At the r2SCAN+rVV10 shifted to the HSE06 gap level, Tl$_{5}$AuCl$_{4}$ in I4/m, no. 87 shows a refractive index extrapolated to infinite wavelength of 3.05 and a real part of the complex refractive index at 589 nm of 2.49.

According to r2SCAN+U shifted to the HSE06 gap, CeCl2F in C2/c, No. 15 has a refractive index extrapolated to infinite wavelength of 1.70, a clamped-ion dielectric permittivity ε(∞) of 2.90, a real part of the complex refractive index at 589 nm of 1.72, a long-wavelength birefringence of 0.060, a birefringence at 589 nm of 0.064 and an Abbe number of 60.

According to r2SCAN+U shifted to the HSE06 gap, BaSmFe$_{2}$O$_{5}$ in P4/mmm, no. 123 has a refractive index extrapolated to infinite wavelength of 2.56, a clamped-ion dielectric permittivity ε(∞) of 6.76, a real part of the complex refractive index at 589 nm of 1.86, a long-wavelength birefringence of 0.939, a birefringence at 589 nm of 1.470 and a direct absorption onset at α = 1 μm⁻¹ of 1.65 eV.

At the r2SCAN shifted to the HSE06 gap level, Na$_{3}$GdF$_{7}$ in P1, no. 1 shows a refractive index extrapolated to infinite wavelength of 1.61, a clamped-ion dielectric permittivity ε(∞) of 2.66, a real part of the complex refractive index at 589 nm of 1.81, a long-wavelength birefringence of 0.607, a birefringence at 589 nm of 1.170 and a direct absorption onset at α = 1 μm⁻¹ of 2.56 eV.

According to r2SCAN+U shifted to the HSE06 gap, zircon-type neodymium chromate(V) has a refractive index extrapolated to infinite wavelength of 2.03, a clamped-ion dielectric permittivity ε(∞) of 4.11, a real part of the complex refractive index at 589 nm of 2.10, a long-wavelength birefringence of 0.138, a birefringence at 589 nm of 0.123 and a direct absorption onset at α = 1 μm⁻¹ of 2.34 eV.

According to r2SCAN shifted to the HSE06 gap, BaAuPuS3 in Cmcm has a refractive index extrapolated to infinite wavelength of 2.52, a clamped-ion dielectric permittivity ε(∞) of 6.34, a real part of the complex refractive index at 589 nm of 2.82, a long-wavelength birefringence of 0.133, a birefringence at 589 nm of 0.290 and a direct absorption onset at α = 1 μm⁻¹ of 2.17 eV.

According to r2SCAN+U shifted to the HSE06 gap, NaV$_{4}$O$_{10}$ in P$\bar{1}$, no. 2 has a refractive index extrapolated to infinite wavelength of 2.21, a clamped-ion dielectric permittivity ε(∞) of 4.91, a real part of the complex refractive index at 589 nm of 1.84, a long-wavelength birefringence of 0.144, a birefringence at 589 nm of 1.667 and a direct absorption onset at α = 1 μm⁻¹ of 1.85 eV.

According to r2SCAN+U+rVV10 shifted to the HSE06 gap, Cs$_{2}$NiI$_{4}$ in P4/mmm, no. 123 has a refractive index extrapolated to infinite wavelength of 1.82, a clamped-ion dielectric permittivity ε(∞) of 3.32, a real part of the complex refractive index at 589 nm of 1.92, a long-wavelength birefringence of 0.171, a birefringence at 589 nm of 0.265 and a direct absorption onset at α = 1 μm⁻¹ of 2.46 eV.

At the r2SCAN+U shifted to the HSE06 gap level, Sr$_{2}$VWO$_{6}$ in C2/m, no. 12 shows a refractive index extrapolated to infinite wavelength of 2.73, a clamped-ion dielectric permittivity ε(∞) of 7.58, a real part of the complex refractive index at 589 nm of 2.73, a long-wavelength birefringence of 0.814, a birefringence at 589 nm of 1.525 and a direct absorption onset at α = 1 μm⁻¹ of 1.12 eV.

At the r2SCAN+rVV10 shifted to the HSE06 gap level, Sr2CeInS5 in Cmc21 shows a refractive index extrapolated to infinite wavelength of 2.18, a clamped-ion dielectric permittivity ε(∞) of 4.76, a real part of the complex refractive index at 589 nm of 2.25, a long-wavelength birefringence of 0.016, a birefringence at 589 nm of 0.019 and a direct absorption onset at α = 1 μm⁻¹ of 3.11 eV.

According to r2SCAN+rVV10 shifted to the HSE06 gap, Tl$_{2}$Ce$_{2}$PaS$_{6}$ in C2/m, no. 12 has a refractive index extrapolated to infinite wavelength of 2.32, a clamped-ion dielectric permittivity ε(∞) of 5.38, a real part of the complex refractive index at 589 nm of 2.60, a long-wavelength birefringence of 0.112, a birefringence at 589 nm of 0.307 and a direct absorption onset at α = 1 μm⁻¹ of 2.13 eV.

According to r2SCAN+rVV10 shifted to the HSE06 gap, Rb$_{2}$CeTbSe$_{4}$ in P2/m, no. 10 has a refractive index extrapolated to infinite wavelength of 2.09, a clamped-ion dielectric permittivity ε(∞) of 4.35, a real part of the complex refractive index at 589 nm of 2.15, a long-wavelength birefringence of 0.093, a birefringence at 589 nm of 0.111 and an Abbe number of 21.

According to r2SCAN+rVV10 shifted to the HSE06 gap, BiGaV$_{2}$S$_{6}$ in P2$_{1}$/m, no. 11 has a refractive index extrapolated to infinite wavelength of 2.94, a clamped-ion dielectric permittivity ε(∞) of 8.65, a real part of the complex refractive index at 589 nm of 3.33, a long-wavelength birefringence of 0.214, a birefringence at 589 nm of 1.134 and a direct absorption onset at α = 1 μm⁻¹ of 1.67 eV.

At the r2SCAN+U+rVV10 shifted to the HSE06 gap level, Fr$_{2}$CoCl$_{5}$ in I4mm, no. 107 shows a refractive index extrapolated to infinite wavelength of 1.85, a clamped-ion dielectric permittivity ε(∞) of 3.42, a real part of the complex refractive index at 589 nm of 1.78, a long-wavelength birefringence of 0.204, a birefringence at 589 nm of 0.764 and a direct absorption onset at α = 1 μm⁻¹ of 2.01 eV.

At the r2SCAN shifted to the HSE06 gap level, Rb$_{3}$Fe$_{2}$H$_{9}$ in P6$_{3}$/mmc, no. 194 shows a refractive index extrapolated to infinite wavelength of 1.76, a clamped-ion dielectric permittivity ε(∞) of 3.11, a real part of the complex refractive index at 589 nm of 1.83, a long-wavelength birefringence of 0.361, a birefringence at 589 nm of 0.511 and an Abbe number of 9.6.

At the r2SCAN+U+rVV10 shifted to the HSE06 gap level, Ni(CO$_{3}$)(O$_{2}$) in P1, no. 1 shows a refractive index extrapolated to infinite wavelength of 1.73, a clamped-ion dielectric permittivity ε(∞) of 3.01, a real part of the complex refractive index at 589 nm of 1.78, a long-wavelength birefringence of 0.305, a birefringence at 589 nm of 0.344 and an Abbe number of 17.

At the r2SCAN shifted to the HSE06 gap level, CsTeF$_{6}$ in R$\bar{3}$m, no. 166 shows a refractive index extrapolated to infinite wavelength of 1.55, a clamped-ion dielectric permittivity ε(∞) of 2.41, a real part of the complex refractive index at 589 nm of 1.45, a long-wavelength birefringence of 0.007, a birefringence at 589 nm of 0.057 and a direct absorption onset at α = 1 μm⁻¹ of 1.81 eV.